Calculated properties

Co-Ni-Al compound Co2Ni3Al2 (No. 12), (100) surface, film thickness 3.7 Å
functional: hybrid DFT (HSE06)
remark: doubtful: the cells may be in different spin or electronic states, so their differences needn't come from the stated change
net spin moment: 0.81 μB/atom

AmI2 (P21/c)
functional: HISS
net spin moment: 2.33 μB/atom

Heusler NbCo2Al (Fm-3m), (110) surface, 8.3 Å film
functional: SOGGA
net spin moment: 0.07 μB/atom

CeCrS3 (cerium chromium sulfide) (No. 62), (010) surface, film thickness 5.6 Å
functional: DFT-PBEsol
remark: doubtful
net spin moment: 0.80 μB/atom